Compound & Symmetry & Case & Method & Remark & Result \\
\hline
zinc-blende Si₀.₅Ge₀.₅ & F4̄3m & P-on-Ge substitution (P_Ge), 1/16 substitution & r2SCAN meta-GGA & - & lattice constant a 5.537 Å; mean distance from the doped site to its 4 nearest neighbours 2.349 Å; change in volume per atom -1.125 % \\
GaIn₅N₆ & P31m & Hg-on-In substitution (Hg_In) (site 2 of 2), 1/15 substitution & r2SCAN meta-GGA & - & lattice constant a 6.049 Å; lattice constant c 5.639 Å; mean distance from the doped site to its 4 nearest neighbours 2.311 Å; change in volume per atom 0.599 % \\
IrRu & P4/mmm & - & GGA-PBEsol & - & lattice constant a 2.683 Å; lattice constant c 3.805 Å \\
tetragonal scheelite BiVO4 & I41/a & In substituting for Bi, 1 in 4 & r2SCAN meta-GGA & - & lattice constant a 5.065 Å; lattice constant c 11.45 Å; mean distance from the doped site to its 8 nearest neighbours 2.338 Å; change in volume per atom -3.618 % \\
alpha-MnS & Fm3̄m & P-on-S substitution (P_S), 1/16 substitution & GGA-PBE & not the ground state & lattice constant a 5.066 Å; mean distance from the doped site to its 6 nearest neighbours 2.464 Å; change in volume per atom -2.251 % \\
ordered PtS₀.₅Se₁.₅ & P2/m & - & r2SCAN+D3(BJ) & - & lattice constant a 8.238 Å; lattice constant b 3.680 Å; lattice constant c 8.294 Å; density 8.863 g/cm³; mean distance to the nearest neighbour 2.459 Å; β of the conventional cell 100.8 ° \\
HfTi₂CN₂ & P3m1 & Zr-on-Hf substitution (Zr_Hf), 1/4 substitution & GGA-PBE & - & lattice constant a 3.115 Å; lattice constant c 7.571 Å; mean distance from the doped site to its 6 nearest neighbours 2.269 Å; change in volume per atom 0.327 % \\
LiCrO2 & C2/m & - & GGA-PBE & - & lattice constant a 4.947 Å; lattice constant b 2.942 Å; lattice constant c 5.127 Å \\